Computed values

* cubic Cu [Fm-3m, cubic], bismuth at a substitutional copper site at the extrinsic stacking fault on the (111) plane: PBEsol on r²SCAN geometries (remark: not checked against measurements) E<sub>seg</sub> at the site nearest the fault plane, negative for binding -0.135 eV
* beta-Ga<sub>2</sub>O<sub>3</sub> [C2/m, monoclinic], nearest-neighbor C<sub>O</sub>–F<sub>O</sub> pair, charge -1, on the O site with 4 Ga at 1.87 to 2.07 Å and the O site with 3 Ga at 1.84 to 1.94 Å, atom: F with 3 Ga at 1.84 to 2.36 Å, part of the defect: HSE06 ΔSCF on r²SCAN geometries (remark: such values missed their lab check, which had only other elements) F 1s core-level shift with respect to F_O in the +1 charge state -1.53 eV
* SrTiO<sub>3</sub> with the perovskite structure, (001) film at +3% biaxial strain, space group Ima2, pseudocubic axes a ≤ b: DFT-LDA (remark: not checked against measurements; the cell is polar, so this may be a frozen ferroelectric's response; omits the quantum motion that keeps real SrTiO3 non-polar) ionic polarization calculated from formal charges 29.2 μC cm⁻²
* CH<sub>3</sub>CH<sub>2</sub>CH(ads) → CH<sub>3</sub>CH<sub>2</sub>C(ads) + H(ads) on the Rh(111) surface: RPBE//rev-vdW-DF2 E<sub>TS</sub> − E<sub>IS</sub>, with the adsorbed reactant as initial state 0.04 eV
* NH* dissociation to H* and N* on the Ni/Si-terminated NiSi(111) surface: harmonic transition-state theory on rev-vdW-DF2 (remark: this method missed its lab check on barriers) decadic logarithm of the forward rate coefficient in s⁻¹ at 200 °C -1.1, decadic logarithm of the forward rate coefficient in s⁻¹ at 300 °C 1.4, decadic logarithm of the forward rate coefficient in s⁻¹ at 400 °C 3.1, base-10 logarithm of the per-site reverse rate constant in s⁻¹ at 300 °C and unit coverages 2.1
* one Mo atom adsorbed on two Cu monolayers grown pseudomorphically on Ru(0001): transition-state theory on PBEsol with r²SCAN+rVV10's prefactor (remark: not checked against measurements; the adatom is metastable, as it's lower once it enters or rearranges the surface; functionals disagree on its spin; the added element's arrangement is assumed; the prefactor is assumed, and may be tenfold off) Γ<sub>ex</sub> per path for adatom exchange with a surface atom at 25 °C 2.7e+08 s⁻¹, Γ<sub>ex</sub> per path for adatom exchange with a surface atom at 100 °C 1.8e+09 s⁻¹, Γ<sub>ex</sub> per path for adatom exchange with a surface atom at 250 °C 1.6e+10 s⁻¹, Γ<sub>ex</sub> per path for adatom exchange with a surface atom at 400 °C 5.5e+10 s⁻¹
* Hf-substituted β-Ga<sub>2</sub>O<sub>3</sub> (C2/m, Hf on Ga sites, Hf/(Hf+Ga) = 4.17 at.%, 1.6×10²¹ cm⁻³), periodic array of neutral dopants, site beside 6 O, at the undoped r2SCAN lattice, site symmetry m, no spin-orbit coupling: LAK on r²SCAN geometries (remark: the same calculation in HSE06 missed its lab check) Fermi energy measured from the top of the valence band 4.666 eV, increase in the optical gap ΔE<sub>g</sub>,opt 1.434 eV, optical effective mass of electrons m*<sub>opt</sub> 0.489 m_e, Drude plasma frequency 2.11 eV
* hydroxylated m-HfO<sub>2</sub>(-111) (2.3 terminal OH nm⁻², 2.3 bridging OH nm⁻²), reaction O-H* + HfCp(NMe2)3 → O-Hf(C5H5)(NMe2)2* + HNMe2 (first ligand exchange), 1.31 nm² cell: r²SCAN+rVV10 R(H-N) in the transition-state geometry, new bond 1.43 Å, R(Hf-O) in the transition-state geometry, new bond 2.87 Å, R(O-H) in the transition-state geometry, bond broken 1.12 Å, R(Hf-N) in the transition-state geometry, bond broken 2.23 Å, lower bound on the imaginary frequency of the transition state 331 cm-1
* β-Si<sub>3</sub>N<sub>4</sub>, nearest-neighbor Si<sub>N</sub>–V<sub>N</sub> pair, on the N site with 3 Si neighbours at a mean 1.73 Å and the N site with 3 Si neighbours at a mean 1.74 Å, net spin 1 μB at charge +3 and 0 μB at charge +2: r2SCAN meta-GGA (remark: the pair isn't bound at some charges; one charge would lose its carrier to a band; such energies were too low in their lab check) vertical PL energy, conduction band electron captured by the defect at q = +3 4.73 eV, vertical hole photoionization energy of the defect in charge state +3 0.26 eV
* SiC [P63mc], 4H polytype, in uniaxial strain normal to (11-20), lateral lattice held: r2SCAN meta-GGA volumetric strain at a tensile strain of 1.2% 1.2 %, volumetric strain at a tensile strain of 3% 3.0 %, volumetric strain at a tensile strain of 6% 6.0 %, volumetric strain at a tensile strain of 9% 9.0 %, volumetric strain at a tensile strain of 12% 12.0 %, volumetric strain at a tensile strain of 15% 15.0 %
* 2H-MoS<sub>2</sub> [P6<sub>3</sub>/mmc, hexagonal], Er<sub>Mo</sub> defect, with the pure elements as reservoirs: r²SCAN+rVV10 with HSE06 band edges (remark: the guest's 4f shell is frozen; not checked against measurements) defect formation energy with E<sub>F</sub> halfway between the VBM and CBM 0.17 eV, q minimizing the formation energy E<sub>f</sub>(q) at E<sub>F</sub> = E<sub>g</sub>/2 above the VBM -1 e
* reaction Co(CO)* → Co* + CO* on Co/Si-terminated CoSi(100) precovered with 13.7 Si per nm², 1.17 nm² cell: harmonic transition-state theory on optB88-vdW//rev-vdW-DF2 (remark: the same calculation in rev-vdW-DF2 missed its lab check on clean surfaces' barriers; an adsorbed state may be short-lived; the barrier may be too high, as the path starts above the reactants' lowest state; the saddle has no imaginary mode on a rigid slab) base-10 logarithm of the per-site reverse rate constant in s⁻¹ at 300 °C and unit coverages 9.4
* Pt in place of one Ti atom 4.5 Å below the Ti(0001) surface: RPBE on rescaled rev-vdW-DF2 geometries (remark: the same calculation in rev-vdW-DF2 missed its lab check on pure metals; magnetic, but relaxed without spin) substitution energy E<sub>sub</sub> (Pt on the Ti site, elemental solid reference states) -1.74 eV
* substitutional Ti at a site 2.4 Å below the Al(111) surface: rev-vdW-DF2 (remark: this method missed its lab check on pure metals) substitution energy E<sub>sub</sub> (Ti on the Al site, elemental solid reference states) -1.00 eV, energy of segregation from the corresponding site 4.7 Å deep to this site (negative if favorable) 0.25 eV
* uncoated Cu<sub>2</sub>O(111) substrate, ordered monolayer of the carboxylic acid C11H5F17O2 (R-COOH → RCOO* + H*, R = 1H,1H,2H,2H-perfluorodecyl, H* on a surface anion), 1.61 molecules per nm², 1 per cell: rev-vdW-DF2 (remark: not checked against measurements; a non-stoichiometric surface may be more stable; protons moved, so the layer isn't quite the equation's product; includes a rearrangement of the surface; the reference surface relaxed to a lower form) ΔE<sub>rxn</sub> per molecule (vs uncoated surface + gas, negative if favourable) -2.13 eV, energy change per unit area on reaction of the gas with the uncoated surface (negative if energy is released) -3.4 eV/nm²
* cubic Li<sub>2</sub>PdIn [F-43m, cubic]: DFT (PBEsol) a-axis lattice constant 6.311 Å
* Mo (110), bare, reaction C7H5O* + H2 → benzaldehyde + H* at a full inhibitor layer of benzaldehyde (bound by benzaldehyde → C7H5O* + ½ H2; 2.0 per nm²), 1.54 nm² cell, gas at 10 Pa: transition-state theory on r²SCAN+rVV10 (remark: this method missed its lab check on layers' densities and losses) E<sub>A</sub> (Arrhenius) for volatile product desorption at 250 °C 4.09 eV, log10 of the frequency factor for desorption of the gaseous product in s⁻¹ at 250 °C 19.7, log10 of the desorption rate constant of the gaseous product in s⁻¹ at 250 °C -19.7
* neutral V atom interacting with a neutral In atom in vacuum, lowest electronic state found: scalar-relativistic r²SCAN HOMO eigenvalue at an interatomic distance of 1.2 Å -4.43 eV, HOMO eigenvalue at an interatomic distance of 1.3 Å -4.12 eV, HOMO eigenvalue at an interatomic distance of 1.4 Å -3.85 eV, HOMO eigenvalue at an interatomic distance of 1.5 Å -3.64 eV, HOMO eigenvalue at an interatomic distance of 1.6 Å -3.52 eV, HOMO eigenvalue at an interatomic distance of 1.8 Å -3.90 eV
* the reaction N2* → 2 N* on Si-terminated hexagonal MoSi2(10-11): harmonic transition-state theory on optB88-vdW//rev-vdW-DF2 (remark: the same calculation in rev-vdW-DF2 missed its lab check on barriers) base-10 logarithm of the per-site reverse rate constant in s⁻¹ at 300 °C and unit coverages -1.3, base-10 logarithm of the reactive sticking coefficient at 300 °C -8.5
* zinc-blende-type AlN alloyed with Sc at a cation fraction of 50%, stress-free, one quasi-random Al24Sc24N48 cell: HSE06 on r²SCAN+rVV10 geometries (remark: not checked against measurements) valence-band maximum relative to that of the wurtzite phase, aligned at the anions -0.45 eV, ΔE<sub>c</sub> relative to wurtzite (anion-aligned) -0.34 eV
* bare (001) face of TiSi<sub>2</sub> in the C54 structure (Strukturbericht notation), tricarbonyl(trimethylenemethane)ruthenium adsorbed on a full inhibitor layer of bis(dimethylamino)dimethylsilane (bound by SiMe2(NMe2)2 → SiC4H12N* + C2H6N*; 1.3 per nm²), less one molecule per cell,, 1.57 nm² cell: transition-state theory on rev-vdW-DF2//r²SCAN+rVV10 (remark: not checked against measurements; the slab has a lower form; with estimated vibrations) Arrhenius activation energy E<sub>a</sub>,des for desorption of the intact molecule, T = 250 °C 1.84 eV, lg(k<sub>des</sub>/s⁻¹), molecular desorption, T = 150 °C -2.7, lg(k<sub>des</sub>/s⁻¹), molecular desorption, T = 250 °C 1.5, lg(k<sub>des</sub>/s⁻¹), molecular desorption, T = 350 °C 4.3
* gas-phase EI fragmentation pathway NiPr<sub>2</sub> + e⁻ → [CH<sub>3</sub>CHNCH(CH<sub>3</sub>)<sub>2</sub>]⁺ + CH<sub>3</sub> + 2e⁻, parent molecule: diisopropylaminyl radical: CCSD(T)//ωB97X-D3(BJ) (remark: not checked against measurements) 0 K thermochemical limit for the reaction 9.32 eV
* the gas-phase reaction Co2Cl4 → 2 CoCl2: r²SCAN-D4//PBE0-D3(BJ) (remark: not checked against measurements; a ground state's spin is unsure) heat of dissociation at 298 K 126.3 kJ mol⁻¹
* an isolated pair of neutral Ti and Pt atoms, lowest electronic state found, head-on collision, by centre-of-mass energy: scalar-relativistic PBE0 (remark: not checked against measurements; lacks spin-orbit coupling, which matters here) closest-approach distance at 1 eV 1.646 Å, closest-approach distance at 3 eV 1.591 Å, closest-approach distance at 10 eV 1.469 Å, closest-approach distance at 30 eV 1.299 Å, closest-approach distance at 100 eV 1.069 Å